DFT results

[GGA-PBEsol] CsTlPdSe2 (Imm2, no. 44) (remark: doubtful): hole mass (harmonic mean over directions) = 0.522 m_e
[rVV10] C4H12F4O2Se2Sn2 (P-1, no. 2), pressure: 1 GPa: hole mass (harmonic mean over directions) = 2.255 m_e
[GGA-PBEsol] MgInCl5 (Immm, no. 71) (remark: doubtful): hole mass (harmonic mean over directions) = 1.984 m_e
[MGGAC] InAlPAs (P3m1, no. 156), +3% strain along [1-100], no Poisson relaxation: hole mass (harmonic mean over directions) = 0.317 m_e
[r²SCAN] rhombohedral Bi2Te3: hole mass (harmonic mean over directions) = 0.149 m_e [lab value: hole mass 0.2 m_e (300 K)]
[DFT-LDA] CS2 (R-3c, no. 167), pressure: 1 GPa: hole mass (harmonic mean over directions) = 1.471 m_e
[rVV10] C8H12N4 (P-1, no. 2), ε_[001] = +1.2%, uniaxial (remark: doubtful): hole mass (harmonic mean over directions) = 7.515 m_e
[GGA-PBEsol] CaAsO3 (R-3, no. 148) (remark: doubtful): hole mass (harmonic mean over directions) = 1.118 m_e